Crystal & Space group & Case & Method & Remark & Result \\
\hline
VW3 & Fm-3m & - & DFT-r2SCAN & - & average volume per atom 15.2 Å³ per atom \\
KSb & P21/c & N substituting for Sb (N(Sb)), 4e (0.32, 0.6, 0.29) & DFT-HSE06 & - & (+/0) CTL above the VBM 0.34 eV; (+/0) CTL below the CBM 0.89 eV \\
Ba3In2(PO4)4 & P21/c & (010) surface plane, 2 O termination above O, from the bulk band edges & DFT-HSE06 & - & EA 1.72 eV \\
wolframite-type MgMoO4 & - & Li substituting for Mg (Li(Mg)), under the most favorable growth conditions for the defect & r2SCAN with HSE06 band edges & - & defect formation enthalpy with the Fermi energy at midgap 0.94 eV \\
SrMg3TiN4 & I41/a & Al substituting for Mg (Al(Mg)), Wyckoff position 16f (0.02, 0.41, 0.06) & r2SCAN with HSE06 band edges & - & number of unpaired electrons in the +1 charge state 0.00; number of unpaired electrons in the 0 charge state 1; number of unpaired electrons in the -1 charge state 0.00 \\
HfSnTe4 & Cmc21 & - & r2SCAN+rVV10 & - & layer exfoliation energy 21.4 meV/Å²; energy cost per atom of exfoliating a layer 83 meV per atom; single-layer ionization energy (IE) 4.83 eV \\
Ag2B2SeS3 & C2 & (001) surface plane, S termination above B, from the bulk band edges & DFT-r2SCAN & - & valence band maximum below the vacuum level 5.90 eV \\
Sr2GeSe4 & Ama2 & Se on Ge's site & r2SCAN+rVV10 with HSE06 band edges & - & ZPL (e⁻ capture at q = +1) 1.80 eV; E_rel (e⁻ capture at q = +1) 0.49 eV; average phonon energy ⟨ħω⟩ for electron trapping at a defect of charge +1 16 meV; lower limit on the Huang–Rhys factor for electron capture by a center of charge +1 31.1; classical barrier height Eb for radiationless electron capture at defect charge +1 0.88 eV; emission maximum assuming radiative electron capture by a center of charge +1 1.31 eV \\
Gd2Ti2O7 & C2/m & (010) surface, ending in Gd over 2 O, from the bulk band edges & DFT-r2SCAN & - & EA 1.35 eV \\
Sc2Te3 & C2/m & (10-1) surface plane, Sc2Te3 termination above Sc2Te3 & r2SCAN+rVV10 & - & surface energy σ 0.51 J m⁻² \\
Sc2Ti2GeSi & P4mm & neutral vacancy on the Ge sublattice (V(Ge)), in the germanium-rich limit & DFT-r2SCAN & - & defect formation energy (no ionic relaxation) 3.80 eV; Δμ_tot 0.6 Bohr magnetons \\
CsDyZnSe3 & Cmcm & (011) surface plane, Zn termination above Se, Se, Se and Cs & r2SCAN+rVV10 & - & surface energy σ 0.51 J m⁻² \\
LaMgGa & P-62m & neutral vacancy on the Ga sublattice (V(Ga)), Wyckoff 1a, (x, y, z) = (0, 0, 0), Ga-rich chemical potentials & DFT-r2SCAN & - & defect formation energy (no ionic relaxation) 2.50 eV \\
beta-Ga2O3 & - & defect pair of Ge substituting for Ga and S substituting for O (Ge(Ga)–S(O)) & DFT-HSE06 & Ge_Ga–S_O(+5) may not be converged; the host may rearrange around Ge_Ga–S_O(+5) & (5+/3+) CTL above the VBM 0.85 eV; (5+/3+) CTL below the CBM 3.33 eV \\
wurtzite GaN & P63mc & Fe on Ga's site next to O on N's site & DFT-HSE06 & - & net spin moment at charge +1 5 Bohr magnetons; net spin moment at charge 0 4 Bohr magnetons \\
NaBa4Sb3O12 & Im-3m & N on O's site, site 12d at 0.25 0 0.5 & r2SCAN with HSE06 band edges & - & zero-phonon line for hole capture in charge state -1 2.00 eV; lattice relaxation energy for hole capture by the -1 charge state 1.02 eV; avg. phonon energy (h⁺ capture at q = -1) 42 meV; lower-bound estimate of the Huang–Rhys parameter S for hole trapping in charge state -1 24.5; ΔEb (classical, nonradiative hole capture, q = -1) 0.24 eV; vertical emission energy for radiative hole capture by the -1 state 0.99 eV \\
Cu3V4S8 & Cm & neutral vacancy on the Cu sublattice (v(Cu)), 4b site (0.24, 0.24, 0.0), under Cu-rich conditions & DFT-r2SCAN & - & formation energy E_f 0.24 eV \\
fergusonite LuNbO4 & - & N substituting for O (N(O)), Wyckoff position 8f (0.25, 0.03, 0.79) & r2SCAN with HSE06 band edges & - & emission FWHM at room temperature for electron capture in charge state 0 0.66 eV \\
theta-Al2O3 & C2/m & defect pair of N substituting for O and Si substituting for Al (N(O)–Si(Al)) & DFT-r2SCAN & - & pair binding energy for (N(O)–Si(Al))•• formed from N(O)• + Si(Al)• (> 0 is attractive) -0.51 eV; pair binding energy for (N(O)–Si(Al))• formed from N(O)× + Si(Al)• (> 0 is attractive) 0.34 eV; pair binding energy for (N(O)–Si(Al))× formed from N(O)′ + Si(Al)• (> 0 is attractive) 1.33 eV \\
Cu4SnP10 & R3m & O substituting for P (O(P)), 9b (0.16 0.84 0.83), allowed μi giving the lowest defect E_form & r2SCAN with HSE06 band edges & further charges may be stable & E_f(q = +1, EF = E_VBM) 1.50 eV; E_f(q = 0, EF = E_VBM) 2.38 eV; E_f(q = -1, EF = E_VBM) 3.24 eV \\
Ni0.75Fe0.25TiO3 & R-3 & statistically disordered mixed crystal & r2SCAN+U & - & average volume per atom 10.2 Å³ per atom \\
polar orthorhombic ZrO2 & - & Mo substituting for Zr (Mo(Zr)) & r2SCAN with HSE06 band edges & - & emission FWHM at room temperature for electron capture in charge state +1 0.64 eV \\
ordered Mg0.5Zn0.5Se & Pmn21 & N substituting for Se (N(Se)), Wyckoff position 2a (0, 0.87, 0.24) & r2SCAN+rVV10 with HSE06 band edges & further charges may be stable & ZPL (e⁻ capture at q = 0) 2.51 eV; E_rel (e⁻ capture at q = 0) 0.67 eV; average phonon energy ⟨ħω⟩ for electron trapping at a defect of charge 0 18 meV; lower limit on the Huang–Rhys factor for electron capture by a center of charge 0 36.2; classical barrier height Eb for radiationless electron capture at defect charge 0 1.26 eV; emission maximum assuming radiative electron capture by a center of charge 0 1.84 eV \\
BaAg3Al2 & Cmcm & (001) surface, ending in BaAg3 over 2 Al & DFT-r2SCAN & - & vacuum work function 3.00 eV \\